Compound, Space group, Method, Lowest optical phonon frequency at Γ (imaginary shown as negative) [cm-1]
rhombohedral Hf2BiN, R3m, PET-OMAD-S (machine-learned potential), 72.58